First-principles data

Nb12CuSn3 [Pmmm] was studied in r2SCAN, where its nearest neighbours (Nb–Nb) equals 2.47 Å, its nearest neighbours (Nb–Cu) equals 2.86 Å and its nearest neighbours (Nb–Sn) equals 2.91 Å.

AgAs<sub>2</sub>La [#57] was studied in r2SCAN, where its nearest neighbours (As–As) equals 2.51 Å, its nearest neighbours (Ag–As) equals 2.77 Å and its nearest neighbours (La–As) equals 3.08 Å.

AlCuFeSe<sub>4</sub> [#91] was studied in r2SCAN, where its nearest neighbours (Cu–Se) equals 2.37 Å, its nearest neighbours (Fe–Se) equals 2.46 Å and its nearest neighbours (Al–Se) equals 2.53 Å.

KNiInCl6 [P312] was studied in r2SCAN+U+rVV10, where its nearest neighbours (Ni–Cl) equals 2.42 Å, its nearest neighbours (In–Cl) equals 2.52 Å and its nearest neighbours (K–Cl) equals 3.07 Å.

Within r2SCAN, Mg4PtBi [C2/c] is found to have a nearest neighbours (Mg–Pt) of 2.64 Å and a nearest neighbours (Mg–Bi) of 3.01 Å.

Cr<sub>2</sub>F<sub>8</sub>MnZn [#12] was studied in r2SCAN+U, where its nearest neighbours (Cr–F) equals 1.98 Å, its nearest neighbours (Zn–F) equals 1.98 Å and its nearest neighbours (Mn–F) equals 2.06 Å.

CoCu<sub>2</sub>Pt<sub>3</sub> [#65] was studied in r2SCAN, where its nearest neighbours (Co–Pt) equals 2.62 Å and its nearest neighbours (Pt–Cu) equals 2.63 Å.

Li2CaCeCl8 [P-1] was studied in r2SCAN+rVV10, where its nearest neighbours (Li–Cl) equals 2.32 Å, its nearest neighbours (Ce–Cl) equals 2.58 Å and its nearest neighbours (Ca–Cl) equals 2.67 Å.

Co<sub>3</sub>Ge<sub>2</sub> [#63] was studied in r2SCAN, where its nearest neighbours (Co–Ge) equals 2.36 Å.

NO<sub>2</sub>SrU [#140] was studied in r2SCAN, where its nearest neighbours (U–N) equals 2.14 Å, its nearest neighbours (U–O) equals 2.22 Å and its nearest neighbours (Sr–O) equals 2.61 Å.

GaMg<sub>2</sub>Rh<sub>5</sub>Si<sub>2</sub> [#127] was studied in r2SCAN, where its nearest neighbours (Rh–Si) equals 2.32 Å, its nearest neighbours (Rh–Ga) equals 2.60 Å and its nearest neighbours (Mg–Si) equals 2.69 Å.

Within r2SCAN, Si<sub>2</sub>TiV<sub>2</sub> [#127] is found to have a nearest neighbours (Si–Si) of 2.35 Å, a nearest neighbours (V–Si) of 2.45 Å and a nearest neighbours (Ti–Si) of 2.55 Å.

MnRu<sub>5</sub> [#8] was studied in r2SCAN, where its nearest neighbours (Mn–Ru) equals 2.61 Å and its nearest neighbours (Ru–Ru) equals 2.62 Å.

Co<sub>8</sub>Hf<sub>3</sub>Mn [#160] was studied in r2SCAN, where its nearest neighbours (Co–Co) equals 2.40 Å, its nearest neighbours (Hf–Co) equals 2.74 Å and its nearest neighbours (Mn–Co) equals 2.79 Å.

Co<sub>2</sub>Na<sub>7</sub>O<sub>6</sub> [#9] was studied in r2SCAN+U, where its nearest neighbours (Co–O) equals 1.77 Å and its nearest neighbours (Na–O) equals 2.24 Å.

Within r2SCAN+rVV10, BaB2S4 [R-3] is found to have a nearest neighbours (B–S) of 1.79 Å and a nearest neighbours (Ba–S) of 3.14 Å.